Computed values

r2SCAN run on tetragonal Zr2YLa [P4mm, No. 99] finished: nearest neighbours (Zr–Zr) = 3.03 Å, nearest neighbours (Y–Zr) = 3.17 Å, nearest neighbours (La–Zr) = 3.31 Å
r2SCAN run on BaSr2In2 [P4/mbm] finished: nearest neighbours (Sr–In) = 3.40 Å, nearest neighbours (Ba–Ba) = 3.82 Å
r2SCAN run on tetragonal Al4RhLaGe2 [P4/mmm, No. 123] finished: nearest neighbours (Ge–Ge) = 2.43 Å, nearest neighbours (Rh–Al) = 2.52 Å, nearest neighbours (La–Ge) = 3.26 Å
r2SCAN run on monoclinic Ba2GeSi2 [C2/m, No. 12] finished: nearest neighbours (Si–Si) = 2.34 Å, nearest neighbours (Ge–Si) = 2.46 Å, nearest neighbours (Ba–Si) = 3.24 Å, nearest neighbours (Ba–Ge) = 3.37 Å